Calculations on an In atom (bonded to 5 O; 3.22 Å from the defect) at an O vacancy holding one H (charge +1; as H on metal; the missing O was bonded to 3 In and 1 Zn; nearest metals Zn at 1.8 Å, In at 2.2 Å, In at 2.4 Å, In at 2.6 Å and In at 3.2 Å) in amorphous phase of In-Ga-Zn-O with 2:1:2 cation stoichiometry with LAK on r²SCAN geometries (remark: such values missed their lab check, which had only other elements; a learned potential made the glass; the sign means little, as η is near 1) yield a ¹¹⁵In quadrupolar coupling constant C_Q of -186 MHz. Calculations on an In atom (bonded to 6 O; 3.72 Å from the defect) at interstitial H (charge -1; as H on metal; nearest metals In at 1.9 Å, In at 1.9 Å, In at 2.5 Å, In at 2.8 Å and Zn at 3.3 Å) in amorphous phase of In-Ga-Zn-O with 5:1:3 cation stoichiometry with r2SCAN (remark: such values missed their lab check, which had only other elements; a learned potential made the glass; usually not the lowest form at this charge) yield a ¹¹⁵In quadrupolar coupling constant C_Q of -97 MHz and an asymmetry parameter of the nuclear quadrupole interaction of 0.78.